Within r2SCAN+rVV10, Ga<sub>2</sub>SnSe<sub>4</sub> in Cccm, No. 66 is found to have a m<sub>e</sub>* along c of 0.23 m0, an electron m* (∥ a) of 0.34 m0 and an electron effective mass along [010] of 0.70 m0.

FrLiNd<sub>2</sub>O<sub>4</sub> in Cmcm, No. 63 was studied in DFT-r2SCAN, where its electron m* (∥ a) equals 0.34 m0, its electron effective mass along [010] equals 1.0 m0 and its m<sub>e</sub>* along c equals 1.2 m0.

VCrGa in I4mm, No. 107 was studied in DFT-r2SCAN, where its electron eff. mass (ab plane) equals 3.3 m0 and its m<sub>e</sub>* along c equals 7.8 m0.

Within r2SCAN+rVV10, Te<sub>2</sub>O<sub>3</sub>F<sub>3</sub> in R-3, No. 148 is found to have an electron eff. mass (ab plane) of 1.7 m0 and a m<sub>e</sub>* along c of 1.6 m0.

Within DFT-r2SCAN, CuHgPuO<sub>5</sub> in C2/c, No. 15 is found to have an electron effective mass in a direction tilted 2 degrees from the a axis of 2.1 m0, an electron effective mass along [010] of 3.7 m0 and a m<sub>e</sub>* (2° from c*) of 5.0 m0.

Within r2SCAN+U, MgNiO<sub>2</sub> in R-3m, No. 166 is found to have an electron eff. mass (ab plane) of 2.6 m0 and a m<sub>e</sub>* along c of 5.8 m0.

Within DFT-r2SCAN, BiTiBO<sub>5</sub> in C2/c, No. 15 is found to have an electron effective mass along a direction 2° from [001] of 0.81 m0, a m<sub>e</sub>* at 2° from the (100) plane normal of 12 m0 and an electron effective mass along [010] of 18 m0.

SrNbO<sub>2</sub>N in Ima2, No. 46 was studied in DFT-r2SCAN, where its electron m* (∥ a) equals 0.18 m0, its electron effective mass along [010] equals 0.35 m0 and its m<sub>e</sub>* along c equals 9.6 m0.